{"compound": "ordered Sn0.3Ge0.6Si0.1", "space_group": "Cm, No. 8", "system": "antimony incorporated on the germanium sublattice (site 2 of 6), 1 of 18 replaced", "method": "TPSS", "remark": "doubtful: it includes the strain energy of another functional's geometry", "substitutional energy [eV]": 0.60}
{"compound": "Mg2RhBiO6", "space_group": "R3, No. 146", "system": "neutral interstitial magnesium, 40-atom host supercell", "method": "HSE06 hybrid DFT", "calculated max. energy gap near EF [eV]": 2.091, "calculated energy of the lowest unoccupied state relative to the highest occupied state [eV]": 0.039}
{"compound": "Fe3Pt5", "space_group": "C2/c, No. 15", "system": "cobalt incorporated on the iron sublattice (next to 4 Fe and 8 Pt), 1 of 12 replaced", "method": "r2SCAN meta-GGA", "DOS within ~0.4 eV of EF [states/eV per atom]": 0.581, "spin polarisation near the Fermi level [%]": -47.06, "net spin magnetic moment per cell [Bohr magnetons]": 45.68, "maximum local spin moment [Bohr magnetons]": 3.420}
{"compound": "NaLaTi2O6", "space_group": "R3", "method": "rSCAN", "calculated max. energy gap near EF [eV]": 2.710, "calculated energy of the lowest unoccupied state relative to the highest occupied state [eV]": 2.710}
{"compound": "Mg2La3Ag", "space_group": "P4/mmm, No. 123", "method": "DFT (PBEsol)", "bulk modulus K [GPa]": 42}
{"compound": "Ba6AgN", "space_group": "R-3, No. 148", "system": "neutral nitrogen vacancy, 32-atom host supercell", "method": "r2SCAN meta-GGA", "DOS within ~0.4 eV of EF [states/eV per atom]": 1.117}
{"compound": "Pb4MgS3Se2", "space_group": "I4mm", "method": "HSE06 hybrid DFT", "volume per atom [Å³/atom]": 26.4}
{"compound": "LaSc5Rh4 (110)", "space_group": "P4/mmm, No. 123", "system": "film 9.1 angstroms in thickness", "method": "DFT (PBEsol)", "electron work function [eV]": 3.73}
{"compound": "ordered Zr0.5Ti0.5N (001)", "space_group": "I41/amd, No. 141", "system": "film 6.6 angstroms in thickness", "method": "r2SCAN meta-GGA", "DOS within ~0.2 eV of EF [states/eV per atom]": 0.435}
{"compound": "HfTiNbSn", "system": "(110) slab, thickness of about 12 Å, with substitution of the outermost Sn by Pb", "method": "rMS-RPBEl", "DOS within ~0.2 eV of EF [states/eV per atom]": 0.967}
{"compound": "V2AuS4 (110)", "space_group": "Imm2, No. 44", "system": "film 15.3 angstroms in thickness", "method": "r2SCAN+SOC", "DOS within ~0.2 eV of EF [states/eV per atom]": 0.321}
{"compound": "SrAl3Si", "space_group": "I4mm, No. 107", "system": "neutral strontium vacancy, 45-atom host supercell", "method": "r2SCAN meta-GGA", "average outward movement of the atoms coordinating the defect site [Å]": -0.045, "greatest distance moved by any host atom [Å]": 0.084}
{"compound": "ordered Sc3In0.5Ga0.5", "space_group": "P4/mmm, No. 123", "system": "tantalum incorporated on the scandium sublattice (next to 4 In and 8 Sc), 1 of 24 replaced", "method": "r2SCAN+SOC", "DOS within ~0.4 eV of EF [states/eV per atom]": 1.288}
{"compound": "Co2Pt", "space_group": "I4/mmm", "system": "(110) surface, 7.4 Å film", "method": "MACE-MPA-0 (machine-learned potential)", "surface energy σ [J/m2]": 2.13}
{"compound": "Cr2Pd9Sb", "space_group": "P4/mmm, No. 123", "system": "neutral carbon interstitial defect, 24-atom host supercell", "method": "MS-PBEl", "DOS within ~0.4 eV of EF [states/eV per atom]": 0.746, "spin polarisation near the Fermi level [%]": 49.26, "net spin magnetic moment per cell [Bohr magnetons]": 13.83, "maximum local spin moment [Bohr magnetons]": 3.471}
{"compound": "InAl4Sb5", "space_group": "I-4m2", "system": "(100) surface, 4.4 Å film", "method": "HSE06 hybrid DFT", "calculated direct band gap [eV]": 1.821}
{"compound": "SnBiSe3", "space_group": "P21/m", "system": "(010) surface, 6.0 Å film", "method": "r2SCAN meta-GGA", "calculated VBM–CBM gap [eV]": 0.00}
{"compound": "V3Pt4Ni", "space_group": "Pmmm, No. 47", "system": "neutral platinum vacancy (next to 4 Ni, 4 Pt and 4 V), 32-atom host supercell", "method": "OFR2", "DOS within ~0.4 eV of EF [states/eV per atom]": 1.052}
{"compound": "ZrPdSi", "space_group": "Pnma, No. 62", "system": "scandium incorporated on the zirconium sublattice, 1 of 8 replaced", "method": "WC", "calculated energy of the lowest unoccupied state relative to the highest occupied state [eV]": 0.000}
{"compound": "Pt4S2Se5Te", "space_group": "P3m1", "system": "neutral Pt vacancy (site 3 of 4), 36-atom cell", "method": "MGGAC", "DOS within ~0.4 eV of EF [states/eV per atom]": 0.300}
{"compound": "ordered CdSn0.75Ge0.25As2", "space_group": "I-4m2, No. 119", "method": "WC", "remark": "doubtful: it includes the strain energy of another functional's geometry", "formation energy referenced to the P-4m2 phases of CdGeAs2 and CdSnAs2 [meV/atom]": 4.238}
{"compound": "MgLaNi2Si2 (11-20)", "space_group": "P-3m1, No. 164", "system": "film 4.1 angstroms in thickness", "method": "HSE06 hybrid DFT", "electron work function [eV]": 3.56}
{"compound": "Ti6CoS2", "space_group": "P31m, No. 157", "system": "neutral titanium vacancy (11-fold site), 27-atom host supercell", "method": "HSE06 hybrid DFT", "DOS within ~0.4 eV of EF [states/eV per atom]": 0.542}
{"compound": "Rh2CuAl8 (010)", "space_group": "C2/m, No. 12", "system": "film 13.6 angstroms in thickness", "method": "OFR2", "DOS within ~0.2 eV of EF [states/eV per atom]": 0.282}
{"compound": "NiZnAs", "space_group": "P4/nmm, No. 129", "method": "r2SCAN meta-GGA", "formation energy from the elements [eV/atom]": -0.25}
{"compound": "SnSiTe3", "space_group": "P-31m, No. 162", "system": "two-dimensional crystal, 2 layers thick", "method": "r2SCAN+rVV10", "average nearest-neighbor distance [Å]": 2.584, "thickness between the outermost atoms [Å]": 11.12, "mean spacing of neighbouring layers [Å]": 7.185}
{"compound": "Sr2PtZn (010)", "space_group": "P21/m, No. 11", "system": "film 8.8 angstroms in thickness", "method": "r2SCAN+SOC", "electron work function [eV]": 2.72}
{"compound": "ordered Ga0.25Al0.75P0.25Sb0.75", "space_group": "Pm, No. 6", "method": "DD-r2SCANH", "calculated max. energy gap near EF [eV]": 1.128, "calculated energy of the lowest unoccupied state relative to the highest occupied state [eV]": 1.128}
{"compound": "WAl3", "space_group": "Pmm2, No. 25", "system": "neutral aluminum vacancy (site 3 of 3), 32-atom host supercell", "method": "r2SCAN+SOC", "DOS within ~0.4 eV of EF [states/eV per atom]": 0.348}
{"compound": "full-Heusler MnCo2Ge", "method": "DFT-LDA", "DOS within ~0.4 eV of EF [states/eV per atom]": 0.503, "spin polarisation near the Fermi level [%]": 30.55, "maximum local spin moment [Bohr magnetons]": 2.859, "observed": "ordered moment 3.61 μB (for Mn, spin moment, neutron scattering)"}
{"compound": "HfZrTaSi6", "space_group": "P2, No. 3", "system": "neutral hafnium vacancy, pure-element reservoirs, 36-atom supercell", "method": "SevenNet-0 (machine-learned potential)", "formation enthalpy [eV]": 2.99}
{"compound": "ordered Rb0.5Li0.5Cl (100)", "space_group": "Cmcm, No. 63", "system": "film 6.1 angstroms in thickness", "method": "HSEsol", "calculated VBM–CBM gap [eV]": 5.63}